{"formula": "β-Ga2O3 (C2/m) with Ta on 8.33% of the Ga sites (3.2×10²¹ cm⁻³)", "case": "periodic array of neutral dopants, site beside 6 O, at the undoped r2SCAN lattice, no spin-orbit coupling", "xc": "r²SCAN", "remark": "not checked against measurements; dopant states pin the Fermi level, so the carrier count is an estimate", "mean energy of the lowest majority-spin Ta d level in the conduction band (above the valence band edge) [eV]": 3.71, "bottom of the lowest majority-spin Ta d level in the conduction band (above the valence band edge) [eV]": 3.32, "top of the lowest majority-spin Ta d level in the conduction band (above the valence band edge) [eV]": 3.86, "electron occupancy of the lowest spin-up (majority) Ta d level in the conduction band [%]": 100, "share on Ta of the lowest majority-spin Ta d level in the conduction band [%]": 75}